[SevenNet-l3i5 (machine-learned potential)] CCo₂NiSc (space group P4/mmm), neutral C-on-Ni antisite defect (CNi), 30-atom cell, from the pure elements: formation energy = 1.90 eV
[PET-OMat-S (machine-learned potential)] Ge₅Mo₃Si₃W (space group P4mm), neutral Ge-on-Si antisite defect (GeSi) (next to 1 Ge, 1 Mo, 4 Si and 4 W), 48-atom cell, from the pure elements: formation energy = 0.67 eV
[PET-OMAD-S (machine-learned potential)] AgIn₃Ti₁₂ (space group P4/mmm), neutral Ti-site vacancy (VTi) (site 1 of 5), 32-atom cell, from the pure elements: formation energy = 1.50 eV
[SevenNet-l3i5 (machine-learned potential)] Al₃PtTa₂ (space group R3̄m), neutral Pt-site vacancy (VPt), 24-atom cell, from the pure elements: formation energy = 2.14 eV
[MACE-MPA-0 (machine-learned potential)] WMo3S2Te6 (space group Imm2), neutral Te vacancy (next to 3 Mo), 24-atom cell, from the pure elements (remark: doubtful: it includes the strain energy of another functional's geometry): formation energy = 1.89 eV
[HSE06 hybrid DFT] AlGa₄InSb₆ (space group Cm), neutral Sb-site vacancy (VSb) (site 4 of 4), 36-atom cell, from the pure elements (remark: doubtful: it includes the strain energy of another functional's geometry): formation energy = 3.25 eV
[MACE-MPA-0 (machine-learned potential)] Sc2S3 (space group R-3), neutral Sc vacancy (site 3 of 3), 30-atom cell, S-rich: formation energy = 2.89 eV
[r2SCAN meta-GGA] AuLaOS (space group Cmme), neutral Ar interstitial (Arᵢ), 32-atom cell, from the pure elements: formation energy = 4.21 eV
[rev-vdW-DF2] Sn3Pt2S8Se2 (space group P3m1), neutral S vacancy (site 4 of 8), 60-atom cell, from the pure elements (remark: doubtful: it includes the strain energy of another functional's geometry): formation energy = 2.32 eV
[r2SCAN meta-GGA] Ca₂MnSe₄Sn (space group P2/m), neutral Mn-site vacancy (VMn), 32-atom cell, from the pure elements: formation energy = 2.13 eV
[HSE06 hybrid DFT] Ge₃SiSn₂ (space group I4̄m2), neutral Ge-on-Sn antisite defect (GeSn), 30-atom cell, from the pure elements (remark: doubtful: it includes the strain energy of another functional's geometry): formation energy = -0.07 eV
[SOGGA] Cd₂EuSb₂ (space group P3̄m1), neutral Cd self-interstitial (Cdᵢ), 30-atom cell, from the pure elements (remark: doubtful: it includes the strain energy of another functional's geometry): formation energy = 1.11 eV
[PET-OMat-S (machine-learned potential)] InPd₇Sb₂ (space group I4/mmm), neutral Pd-site vacancy (VPd) (8-fold site), 30-atom cell, from the pure elements: formation energy = 0.89 eV
[r2SCAN meta-GGA] AgIn₃IrPdY₃ (space group P3), neutral In-site vacancy (VIn), 27-atom cell, from the pure elements: formation energy = 1.32 eV
[r2SCAN+SOC] Al₂Au₂Sr (space group P4/nmm), neutral Sr-site vacancy (VSr), 40-atom cell, from the pure elements (remark: doubtful: it includes the strain energy of another functional's geometry): formation energy = 3.54 eV
[optPBE-vdW] Ge₃PS₄Y₈ (space group R3̄m), neutral P self-interstitial (Pᵢ), 32-atom cell, from the pure elements (remark: doubtful: it includes the strain energy of another functional's geometry): formation energy = 1.24 eV
[DFT (PBEsol)] Ni₃PtZn₄ (space group Pmmm), neutral Ni-site vacancy (VNi) (next to 2 Ni, 2 Pt and 8 Zn), 32-atom cell, from the pure elements: formation energy = 1.09 eV
[r2SCAN meta-GGA] CdCrIO₆ (space group P312), neutral O-site vacancy (VO), 27-atom cell, from the pure elements (remark: not the ground state): formation energy = 2.46 eV
[DFT (PBEsol)] Ag₃RbSe₂ (space group C2/m), neutral Ag-on-Se antisite defect (AgSe) (site 1 of 2), 36-atom cell, from the pure elements: formation energy = 2.07 eV
[HSE06 hybrid DFT] Cl₆KNaSn₂ (space group R3), neutral K-site vacancy (VK), 40-atom cell, from the pure elements (remark: doubtful: it includes the strain energy of another functional's geometry): formation energy = 4.05 eV
[MACE-MPA-0 (machine-learned potential)] Mg₅Zn (space group P4/mmm), neutral Mg-site vacancy (VMg) (site 2 of 3), 54-atom cell, Zn-rich: formation energy = 0.76 eV
[PBEsol+D3(BJ)] Lu₄O₉Sr₃ (space group R3), neutral Lu-site vacancy (VLu) (site 4 of 4), 32-atom cell, from the pure elements (remark: doubtful: it includes the strain energy of another functional's geometry): formation energy = 12.39 eV
[r2SCAN meta-GGA] Ga5AlSb6 (space group Pm), neutral Sb vacancy (site 6 of 6), 24-atom cell, from the pure elements: formation energy = 3.22 eV
[HSE06 hybrid DFT] Zn5S2SeTe2 (space group I-4m2), neutral Se interstitial, 30-atom cell, from the pure elements: formation energy = 1.62 eV